When HfZrTaN3 (P-3m1, No. 164) is calculated with PET-OMat-S (machine-learned potential), the lowest optical phonon frequency at Γ (imaginary shown as negative) is 68.49 1/cm.

We ran GGA-PBE on TiAs (Fm-3m, No. 225) and found that its density of states within about 0.2 eV of the Fermi energy is 0.791 states/eV per atom, its Fermi velocity averaged over the Fermi surface is 4.319 10⁵ m/s, its Hill-averaged shear modulus GH is 61.22 GPa, its Young's modulus E in the Hill approximation is 156.3 GPa, its relative energy vs. the P63/mmc polymorph is 99.94 meV/atom and its Voigt-Reuss-Hill Poisson ratio ν_VRH is 0.276.

When InGaAlN3 (P3m1, No. 156) is calculated with PET-OMat-S (machine-learned potential), the K0 is 152 GPa.

When NaMnTi3O8 (Cm) is calculated with PBE+U, the maximum site-projected spin moment is 3.840 μ_B.